With r²SCAN, we obtain for Sc5Rh2 (C2/c) a shear modulus of 22 GPa and a Young's modulus of 60 GPa.

Calculations on tetragonal Ta5Sb4 (#87) with r²SCAN yield a shear modulus of 58 GPa and a Young's modulus of 148 GPa.

With r²SCAN, we obtain for tetragonal Ta2SrRb2O7 (#139) a shear modulus of 54 GPa and a Young's modulus of 136 GPa.

Calculations on orthorhombic AgSrAsO4 (#63) with r²SCAN yield a shear modulus of 25 GPa and a Young's modulus of 69 GPa.

Calculations on CuP (Pbca) with r²SCAN yield a shear modulus of 55 GPa and a Young's modulus of 141 GPa.

With r2SCAN+rVV10, we obtain for AgCuAl2O4 (R-3m) a shear modulus of 70 GPa and a Young's modulus of 188 GPa.

Calculations on orthorhombic MoSi2 (moly disilicide) (#62) with r²SCAN yield a shear modulus of 159 GPa and a Young's modulus of 379 GPa. Experimentally, MoSi2 (I4/mmm) has a shear modulus of 191 GPa and a Young's modulus of 400 GPa (298 K).

Calculations on orthorhombic Ta3SiC (#63) with r²SCAN yield a shear modulus of 134 GPa and a Young's modulus of 341 GPa.

With r²SCAN, we obtain for orthorhombic TaCa2SbO7 (#74) a shear modulus of 108 GPa and a Young's modulus of 265 GPa.

With r2SCAN+rVV10, we obtain for tetragonal In8Hg6PbTe20 (#82) a shear modulus of 14 GPa and a Young's modulus of 36 GPa.

With r2SCAN+rVV10, we obtain for rhombohedral Mg4N2S (#166) a shear modulus of 45 GPa and a Young's modulus of 116 GPa.

Calculations on rhombohedral Pt9Rh3Y4 (#148) with r²SCAN yield a shear modulus of 66 GPa and a Young's modulus of 178 GPa.